Computed values

At the r2SCAN+rVV10 level, orthorhombic Gd3NbO7(100) grown on cubic InAs(110) shows a work of separation per unit area of 1.03 J m⁻² and a closest atomic contact across the interface of 2.06 Å.

At the r2SCAN level, Pb in Cu at 550 K shows a GB segregation free energy of -0.889 eV, a most negative segregation energy of -1.33 eV and a volume change per solute atom of 14.3 Å³.

According to r2SCAN+rVV10, Pbcn Rh2O3(100) on P63mc ZnO(11-20) has a work of separation per unit area of 2.54 J m⁻², a closest atomic contact across the interface of 2.00 Å and an interface dipole (ID) of -0.00133 eV.

At the r2SCAN+rVV10 with HSE06 band edges level, an orthorhombic BaMgF4(010)/cubic GaAs(110) junction shows a valence band offset ΔE_v (positive if lower in the substrate) of -6.15 eV and a conduction band offset ΔE_c (positive if lower in the substrate) of 2.01 eV.

At the r2SCAN+rVV10 level, cubic IrSb3(110) grown on cubic BAs(110) shows a closest atomic contact across the interface of 2.13 Å.

According to r2SCAN+rVV10 with HSE06 band edges, the tetragonal MnPt(110)/orthorhombic Ba2ZnBi2(011) interface (remark: this method failed a lab check: a barrier's change between two metals on one substrate) has an n-type Schottky barrier of 0.0934 eV and a p-type Schottky barrier of -0.0616 eV.

According to r2SCAN, La3YO6 [R-3] has a magnetic moment per atom of 0.0 Bohr magnetons per atom.

At the r2SCAN+rVV10 level, bilayer YAgP2Se6 (remark: this method failed a lab check: work of separation) shows a separation energy per unit area of 0.251 J m⁻².

At the r2SCAN+rVV10 level, Im-3m Nb(110) on Pnna BiTaO4(010) (remark: this method failed a lab check: work of separation) shows a work of separation per unit area of 1.66 J m⁻².

According to HSE06 with spin–orbit coupling, the GaSb/Cd0.9375Mg0.0625S0.4375Se0.5625 interface (substrate: GaSb(110)) (remark: this method failed a lab check: barrier for electrons) has a conduction band offset ΔE_c (positive if lower in the first layer) of -0.636 eV.

At the r2SCAN+rVV10 with HSE06 band edges level, a monoclinic AlGa3N4(010) [wurtzite (11-20)]/tetragonal WO3(001) junction shows a valence band offset ΔE_v (positive if lower in the substrate) of 1.60 eV and a conduction band offset ΔE_c (positive if lower in the substrate) of 3.67 eV.

According to r2SCAN+rVV10, hexagonal Ho(0001) grown on triclinic CaGe2O5(10-1), lattice match 2 (remark: this method failed a lab check: work of separation) has a work of separation per unit area of 4.29 J m⁻².